At the r2SCAN shifted to the HSE06 gap level, YZr5O12 (P1) shows a static refractive index n(0) of 2.20, an ε_∞ of 4.83, an index of refraction at 589 nm of 2.40, a zero-frequency electronic birefringence Δn(0) of 0.180, a birefringence Δn at 589 nm of 0.472 and a direct absorption onset at α = 1 μm⁻¹ of 2.25 eV. At the r2SCAN+rVV10 shifted to the HSE06 gap level, SrBiSe2F (P4/nmm) shows a static refractive index n(0) of 3.68, an ε_∞ of 13.6, an index of refraction at 589 nm of 3.12, a zero-frequency electronic birefringence Δn(0) of 1.321, a birefringence Δn at 589 nm of 0.001 and a direct absorption onset at α = 1 μm⁻¹ of 1.00 eV. According to r2SCAN shifted to the HSE06 gap, Na2UTe2O10 (C2/m) has a static refractive index n(0) of 1.85, an ε_∞ of 3.43, an index of refraction at 589 nm of 1.89, a zero-frequency electronic birefringence Δn(0) of 0.073, a birefringence Δn at 589 nm of 0.068 and an Abbe number of 30. According to r2SCAN shifted to the HSE06 gap, barium metatantalate (BaTa2O6) (C2/m) has a static refractive index n(0) of 1.91, an ε_∞ of 3.65, an index of refraction at 589 nm of 1.94, a zero-frequency electronic birefringence Δn(0) of 0.131, a birefringence Δn at 589 nm of 0.139 and an Abbe number of 41. At the r2SCAN shifted to the HSE06 gap level, Ag6PdF8 (P-31m) shows a static refractive index n(0) of 1.89, an ε_∞ of 3.56, an index of refraction at 589 nm of 1.96, a zero-frequency electronic birefringence Δn(0) of 0.009, a birefringence Δn at 589 nm of 0.007 and a direct absorption onset at α = 1 μm⁻¹ of 2.96 eV. At the r2SCAN shifted to the HSE06 gap level, neodymium oxyselenide (Nd2O2Se) (P-3m1) shows a static refractive index n(0) of 2.26, an ε_∞ of 5.09, an index of refraction at 589 nm of 2.34, a zero-frequency electronic birefringence Δn(0) of 0.034, a birefringence Δn at 589 nm of 0.035 and an Abbe number of 22. According to r2SCAN shifted to the HSE06 gap, GdRuO4 (P-1) has a static refractive index n(0) of 2.77, an ε_∞ of 7.66, an index of refraction at 589 nm of 3.46, a zero-frequency electronic birefringence Δn(0) of 0.214, a birefringence Δn at 589 nm of 0.512 and a direct absorption onset at α = 1 μm⁻¹ of 2.01 eV. At the r2SCAN shifted to the HSE06 gap level, CsSrGaF6 (P312) shows a static refractive index n(0) of 1.39, an ε_∞ of 1.93, an index of refraction at 589 nm of 1.39, a zero-frequency electronic birefringence Δn(0) of 0.012, a birefringence Δn at 589 nm of 0.013 and an Abbe number of 93. At the r2SCAN shifted to the HSE06 gap level, BaInF5 (C2/c) shows a static refractive index n(0) of 1.42, an ε_∞ of 2.03, an index of refraction at 589 nm of 1.43, a zero-frequency electronic birefringence Δn(0) of 0.009, a birefringence Δn at 589 nm of 0.010 and an Abbe number of 80. According to r2SCAN+U+rVV10 shifted to the HSE06 gap, V6O5F19 (P1) has a static refractive index n(0) of 1.84, an ε_∞ of 3.40, an index of refraction at 589 nm of 1.89, a zero-frequency electronic birefringence Δn(0) of 0.081, a birefringence Δn at 589 nm of 0.090 and an Abbe number of 27. According to r2SCAN shifted to the HSE06 gap, Ge7Si25 (P1) has a static refractive index n(0) of 3.40, an ε_∞ of 11.6, an index of refraction at 589 nm of 3.88, a zero-frequency electronic birefringence Δn(0) of 0.004, a birefringence Δn at 589 nm of 0.012 and a direct absorption onset at α = 1 μm⁻¹ of 2.53 eV. According to r2SCAN+rVV10 shifted to the HSE06 gap, Rb2SrCdBr6 (P21/c) has a static refractive index n(0) of 1.77, an ε_∞ of 3.12, an index of refraction at 589 nm of 1.80, a zero-frequency electronic birefringence Δn(0) of 0.004, a birefringence Δn at 589 nm of 0.005 and an Abbe number of 31. According to r2SCAN+U shifted to the HSE06 gap, Mn5V4O12 (C2/c) has a static refractive index n(0) of 2.23, an ε_∞ of 4.97, an index of refraction at 589 nm of 2.70, a zero-frequency electronic birefringence Δn(0) of 0.149, a birefringence Δn at 589 nm of 0.396 and a direct absorption onset at α = 1 μm⁻¹ of 1.96 eV. At the r2SCAN shifted to the HSE06 gap level, Li3SmY2S6 (C2/m) shows a static refractive index n(0) of 2.32, an ε_∞ of 5.37, an index of refraction at 589 nm of 2.44, a zero-frequency electronic birefringence Δn(0) of 0.091, a birefringence Δn at 589 nm of 0.110 and an Abbe number of 15. According to r2SCAN+rVV10 shifted to the HSE06 gap, Ba2SI2 (R-3m) has a static refractive index n(0) of 1.97, an ε_∞ of 3.86, an index of refraction at 589 nm of 2.03, a zero-frequency electronic birefringence Δn(0) of 0.005, a birefringence Δn at 589 nm of 0.005 and an Abbe number of 19. At the r2SCAN+rVV10 shifted to the HSE06 gap level, Tl4Sc3NpTe8 (R-3m) shows a static refractive index n(0) of 3.30, an ε_∞ of 10.9, an index of refraction at 589 nm of 3.65, a zero-frequency electronic birefringence Δn(0) of 0.027, a birefringence Δn at 589 nm of 0.712 and a direct absorption onset at α = 1 μm⁻¹ of 1.23 eV. According to r2SCAN+rVV10 shifted to the HSE06 gap, LiClF (P-1) has a static refractive index n(0) of 1.59, an ε_∞ of 2.52, an index of refraction at 589 nm of 1.61, a zero-frequency electronic birefringence Δn(0) of 0.399, a birefringence Δn at 589 nm of 0.434 and an Abbe number of 37. According to r2SCAN shifted to the HSE06 gap, Ba2PbUO6 (Fm-3m) has a static refractive index n(0) of 2.17, an ε_∞ of 4.69, an index of refraction at 589 nm of 2.25, a direct absorption onset at α = 1 μm⁻¹ of 3.53 eV, a theoretical absorption onset energy minus bandgap of 0.96 eV and a direct absorption onset at α = 10 μm⁻¹ of 4.33 eV. At the r2SCAN+rVV10 shifted to the HSE06 gap level, Ba4As2O (Cmce) shows a static refractive index n(0) of 2.72, an ε_∞ of 7.40, an index of refraction at 589 nm of 3.28, a zero-frequency electronic birefringence Δn(0) of 0.126, a birefringence Δn at 589 nm of 0.019 and a direct absorption onset at α = 1 μm⁻¹ of 1.44 eV. At the r2SCAN shifted to the HSE06 gap level, NaLi2Bi (Fm-3m) shows a static refractive index n(0) of 3.18, an ε_∞ of 10.1, an index of refraction at 589 nm of 3.84, a direct absorption onset at α = 1 μm⁻¹ of 1.13 eV, a theoretical absorption onset energy minus bandgap of 0.30 eV and a direct absorption onset at α = 10 μm⁻¹ of 2.14 eV. At the r2SCAN+rVV10 shifted to the HSE06 gap level, Cs2SiAs2 (Ibam) shows a static refractive index n(0) of 2.45, an ε_∞ of 6.02, an index of refraction at 589 nm of 2.75, a zero-frequency electronic birefringence Δn(0) of 0.331, a birefringence Δn at 589 nm of 0.527 and a direct absorption onset at α = 1 μm⁻¹ of 2.27 eV. According to r2SCAN shifted to the HSE06 gap, RaPbTeO6 (P312) has a static refractive index n(0) of 1.89, an ε_∞ of 3.56, an index of refraction at 589 nm of 1.94, a zero-frequency electronic birefringence Δn(0) of 0.068, a birefringence Δn at 589 nm of 0.078 and an Abbe number of 24. At the r2SCAN shifted to the HSE06 gap + spin-orbit coupling level, Ca2IClF2 (P4mm) shows a static refractive index n(0) of 1.83, an ε_∞ of 3.36, an index of refraction at 589 nm of 1.87, a zero-frequency electronic birefringence Δn(0) of 0.051, a birefringence Δn at 589 nm of 0.057 and an Abbe number of 34. According to r2SCAN+rVV10 shifted to the HSE06 gap, C20H18N2O2S2 (P-1) has a static refractive index n(0) of 2.04, an ε_∞ of 4.16, an index of refraction at 589 nm of 2.34, a zero-frequency electronic birefringence Δn(0) of 0.539, a birefringence Δn at 589 nm of 0.698 and a direct absorption onset at α = 1 μm⁻¹ of 1.97 eV. At the r2SCAN+rVV10 shifted to the HSE06 gap level, MgSO4·11H2O (P-1) shows a static refractive index n(0) of 1.44, an ε_∞ of 2.07, an index of refraction at 589 nm of 1.45, a zero-frequency electronic birefringence Δn(0) of 0.023, a birefringence Δn at 589 nm of 0.023 and an Abbe number of 87. At the r2SCAN shifted to the HSE06 gap level, ordered Na0.5Li0.5LaTi2O6 (P1) shows a static refractive index n(0) of 2.20, an ε_∞ of 4.86, an index of refraction at 589 nm of 2.28, a zero-frequency electronic birefringence Δn(0) of 0.065, a birefringence Δn at 589 nm of 0.078 and an Abbe number of 23. According to r2SCAN shifted to the HSE06 gap, Ca2CePuN4 (P2/m) has a static refractive index n(0) of 2.93, an ε_∞ of 8.57, an index of refraction at 589 nm of 3.53, a zero-frequency electronic birefringence Δn(0) of 0.500, a birefringence Δn at 589 nm of 1.546 and a direct absorption onset at α = 1 μm⁻¹ of 1.46 eV. According to r2SCAN shifted to the HSE06 gap, Sm5Ru2O12 (C2/m) has a static refractive index n(0) of 2.29, an ε_∞ of 5.25, an index of refraction at 589 nm of 2.81, a zero-frequency electronic birefringence Δn(0) of 0.341, a birefringence Δn at 589 nm of 1.381 and a direct absorption onset at α = 1 μm⁻¹ of 2.20 eV. At the r2SCAN+rVV10 shifted to the HSE06 gap level, PbAm3I8 (P3m1) shows a static refractive index n(0) of 2.28, an ε_∞ of 5.18, an index of refraction at 589 nm of 2.31, a zero-frequency electronic birefringence Δn(0) of 0.196, a birefringence Δn at 589 nm of 0.041 and a direct absorption onset at α = 1 μm⁻¹ of 1.74 eV. At the r2SCAN+U shifted to the HSE06 gap level, Na2Co(NO3)4 (P21/c) shows a static refractive index n(0) of 1.61, an ε_∞ of 2.58, an index of refraction at 589 nm of 1.63, a zero-frequency electronic birefringence Δn(0) of 0.025, a birefringence Δn at 589 nm of 0.026 and an Abbe number of 34. At the r2SCAN shifted to the HSE06 gap level, YCuSnSeS2 (Cmcm) shows a static refractive index n(0) of 3.02, an ε_∞ of 9.11, an index of refraction at 589 nm of 3.46, a zero-frequency electronic birefringence Δn(0) of 0.280, a birefringence Δn at 589 nm of 0.432 and a direct absorption onset at α = 1 μm⁻¹ of 2.33 eV. At the r2SCAN shifted to the HSE06 gap level, CaAl2Si3O10·2H2O (Cc) shows a static refractive index n(0) of 1.49, an ε_∞ of 2.22, an index of refraction at 589 nm of 1.50, a zero-frequency electronic birefringence Δn(0) of 0.016, a birefringence Δn at 589 nm of 0.017 and an Abbe number of 78. In experiments on CaSi3Al2O10(H2O)2 (metascolecite), the refractive index is 1.523 (at 589 nm, mean index, partly dehydrated scolecite).